near-interface In_Al defect in a-Al2O3/In2O3(001) (bixbyite), 5.7 Å deep in the a-Al2O3 layer measured from interface 1, bonded to 6 O by TASK (remark: one site in one model; shallow levels aren't counted) => stable charge state across the band gap of bixbyite In2O3 0.00 e